Computed values

r2SCAN on r2SCAN+rVV10 geometries predicts that a surface Mo atom (bonded to O and 10 Mo, and to N of the adsorbate; 1.0 Å below the adsorbate-free surface's top heavy atom) beside intact adsorbed BuNH2 on (110) surface of molybdenum with a 2×1 superstructure of oxygen in threefold hollows at half-monolayer coverage (θ = 0.89 nm⁻²) has a Bader charge of Mo (ground state) of 0.54 e and a Bader charge of Mo (with the core hole, counting its charge) of 0.10 e.
one-shot HSE06 on r2SCAN+rVV10 orbitals and geometries predicts that a slab model of the orthorhombic Pca21 ZrO<sub>2</sub> (101) surface (free-standing, 8 cation layers) (polar axis along c, under +3% biaxial strain, 1 OH⁻ adsorbed on the positive surface and 1 H⁺ on the negative surface per 39 Å² cell) (remark: not checked against measurements) has a surface energy (mean of both faces, relative to the equally strained crystal and free H2O at 0 K) of 1.09 J/m2, an energy relative to the bulk monoclinic (P21/c) phase without strain and free H2O at 0 K of 462.1 meV per cation, an energy of the equally strained crystal that it was cut from relative to the bulk monoclinic (P21/c) phase without strain of 126.4 meV per cation and an energy change from the bare film (per pair of charges put on the faces, taking up H2O, negative if favorable) of -2.031 eV.
r2SCAN+rVV10 gives MeOH adsorbed on hydroxylated anatase TiO2(001), with 4.7 terminal OH per nm² (molecular adsorption, coverage 0.78 nm⁻²) (remark: the real surface's reconstruction is left out) a net Bader charge on the adsorbate of 0.04 e and a vacuum level shift on adsorption of -0.06 eV.
RPBE//rev-vdW-DF2 gives the reaction acac* → CH3C(O)CC(CH3)O* + H* on Ir(111) (acac: acetylacetonate) an activation barrier from the adsorbed reactant of 0.32 eV.